Calculated properties

| formula | symmetry | case | functional | remark | calculated band gap [eV] |
|---|---|---|---|---|---|
| Ga3NPSb(11-20) | P3m1 | 7.5 Å thin film | r2SCAN+SOC | - | 0.60 |
| Nb2Au | P4/nmm | (100) surface, 10.1 Å film | hybrid DFT (HSE06) | - | 0.00 |
| FrYO2 (francium yttrium oxide) | P6_3/mmc | (11-20) slab, 5.3 Å thin film | r2SCAN+D3(BJ) | - | 1.81 |
| CaZnGe (calcium zinc germanide) | P6_3/mmc | (11-20) slab, 8.5 Å thin film | DFT (PBEsol) | doubtful: the gap is so narrow that the bands may be crossed or inverted | 0.02 |
| Ti2Ru3Ga intermetallic | P4/mmm | (110) slab, 8.6 Å thin film | hybrid DFT (HSE06) | - | 0.00 |
| FePt2 | I41/amd | - | hybrid DFT (HSE06) | - | 0.00 |
| CuGeNO(010) | Pmc2_1 | 20.2 Å thin film | rev-vdW-DF2 | - | 0.66 |
| Mo6CoRh intermetallic | Pm-3 | - | hybrid DFT (HSE06) | - | 0.00 |
| KTl intermetallic | P6_3/mmc | - | r2SCAN-L | - | 0.00 |
| Pt5In2 intermetallic | Cccm | (110) slab, 11.9 Å thin film | r2SCAN+SOC | - | 0.00 |
| In4Bi intermetallic | C2/m | - | PBEsol+D3(BJ) | - | 0.00 |
| SrCaAg2O4 (strontium calcium silver oxide) | P-1 | - | hybrid DFT (HSE06) | - | 1.53 |
| Rb5Cl4I | C2/m | (100) surface, 13.7 Å film | HSE12 | - | 4.36 |
| BaPb2Te3 (barium lead telluride) | C2/m | - | hybrid DFT (HSE06) | - | 1.79 |
| Sc2TeSeCl2 | C2/c | - | HSE06+D3 | - | 1.73 |
| Y2ScN3 (yttrium scandium nitride) | P-3m1 | (11-20) slab, 5.0 Å thin film | SOGGA | - | 0.00 |